Calculated properties

Crystal	System	Method	Remark	Initial-state Zn 1s binding-energy shift (relative to its element's mean in the defect-free film) [eV]	Initial-state Zn 1s binding-energy shift (relative to the same atom without the defect) [eV]
amorphous InGaZnO4 quenched at 3 K/ps	Zn atom (bonded to 3 O; to 4 O without the defect; 1.76 Å from the defect) at an O vacancy (charge 0; the missing O was bonded to 2 In, 1 Ga and 1 Zn; nearest metals Ga at 1.5 Å, Zn at 1.8 Å, In at 2.0 Å, In at 2.5 Å and Zn at 3.3 Å)	DFT-r2SCAN	not checked against measurements; a learned potential made the glass; with the core hole its sign may differ	1.07	0.95